crystal & symmetry & case & method & result \\
\hline
BaCaHP & P6_3mc, #186 & - & PBEsol & energy of formation -0.90 eV/atom \\
In2O4Yb & C2/m, #12 & - & PBEsol & mean electron mass 0.20 m_e \\
C10H4Cl5NO2S & P-1, #2 & -3% axial strain along [001] at fixed cross-section & r2SCAN+rVV10 & computed smallest direct gap 2.325 eV \\
Zr2SnS6 & P-3m1 & -2.4% biaxial strain in the (0001) plane & AK13 & hole mass (harmonic mean over directions) 0.527 m_e \\
AuIn4Pd5 & P4/mmm, #123 & +3% biaxial strain parallel to (100) & PBEsol & density of states within about 0.2 eV of the Fermi level 0.355 states/eV per atom; energy relative to the unstrained cell 6.434 meV/atom; mean in-plane stress, positive in tension 2.479 GPa \\
AsGaS4 & I-4, #82 & lattice fixed to that of InAsS4 & SCAN+rVV10 & computed band gap 2.12 eV \\
PtTi2Zr & Ama2, #40 & - & HSE06 & energy of formation -0.63 eV/atom \\
zinc nitride & R-3c, #167 & - & N12 & bulk modulus 149 GPa \\